First-principles data

crystal  symmetry  system  method  remark  result
P63mc phase of ZnO incorporating 2.6×10²¹ Hf atoms per cm³ in place of 6.25% of its Zn atoms  -  periodic dopants in the neutral charge state, lattice vectors of the r2SCAN-relaxed undoped host  r²SCAN  the same calculation in HSE06 missed its lab check  relative change in optical effective mass due to spin-orbit coupling for the undoped host with rigid bands at the same electron density 0.0 %
interstitial molecular N2 in amorphous In-Ga-Zn-O with In:Ga:Zn of 3:1:1  -  charge state 0, molecular N2, neither N atom bonded to a metal  r²SCAN  a learned potential made the glass  distance between the two bonded nitrogen atoms 1.095 Å; highest harmonic vibrational frequency of the defect atoms (host fixed) 2376 cm⁻¹; average partial charge of that nitrogen from Bader analysis -0.05 e
non-crystalline In–Ga–Zn oxide with [In]:[Ga]:[Zn] = 2:1:2  -  O atom (bonded to 3 In and 1 Zn; 2.73 Å from the defect) at an O vacancy holding one H (charge +1; as H on metal; the missing O was bonded to 1 In, 1 Ga and 1 Zn; nearest metals Ga at 1.8 Å, Zn at 1.9 Å, In at 2.2 Å, In at 3.5 Å and Ga at 3.5 Å)  r²SCAN  such values missed their lab check; a learned potential made the glass; the sign means little, as η is near 1  ¹⁷O quadrupolar coupling constant C_Q -2.10 MHz; quadrupolar asymmetry parameter η_Q 0.92
amorphous InGaZnO4 of low density (4.75 g/cm³)  -  Zn atom (bonded to 4 O; 3.80 Å from the defect) at interstitial H (charge -1; as H on metal; nearest metals In at 1.7 Å, Zn at 3.2 Å, Ga at 3.4 Å, Ga at 3.7 Å and Zn at 3.8 Å)  HSE06 on r2SCAN geometries  such values missed their lab check; a learned potential made the glass; usually not the lowest form at this charge; the sign means little, as η is near 1  ⁶⁷Zn C_Q -18.7 MHz
diamond cubic Si  Fd-3m, cubic  nitrogen interstitial defect adjacent to an oxygen interstitial defect, charge 0, spin 1/2, about Cs symmetry, nucleus: Si with 4 Si at 2.36 to 2.43 Å, 5.63 Å from the atom with the most spin  HSE  this charge is never the stable one; the isotropic part lacks core polarization  weakest principal silicon-29 hyperfine coupling -79.6 MHz; median-magnitude eigenvalue of A(²⁹Si) -80.3 MHz; ²⁹Si HF tensor principal value A_ii (largest in magnitude) -97.0 MHz
gas-phase reaction Ti(SiMe3)(OMe)3 → Ti(OMe)3 + SiMe3  -  -  a collision-limit estimate on ωB97M-V//PBE0-D3(BJ)  not checked against measurements  log10 k_∞ (s⁻¹), upper bound, 200 °C -0.3; log10 k_∞ (s⁻¹), upper bound, 300 °C 3.4; log10 k_∞ (s⁻¹), upper bound, 400 °C 6.0
monoclinic HfO2  P21/c, monoclinic  tin-for-hafnium substitution adjacent to a missing oxygen atom, at the O site with 3 Hf neighbors (average distance 2.08 Å), spin moment 1 μB in the -1 charge state and 0 μB in the -2 charge state  HISS  such values missed their lab check  E_opt (vertical), electron photoionization to the conduction band from charge -2 1.61 eV
the gas-phase dissociative ionization e⁻ + GaHF2 → GaHF + F⁺ + 2 e⁻  -  -  r2SCAN-D4//ωB97X-D3(BJ)  not checked against measurements  reaction threshold energy from thermochemistry at 0 K 22.89 eV